DFT results

[r2SCAN meta-GGA] V5W5Si6 in Cm: volume = 13.7 Å3/atom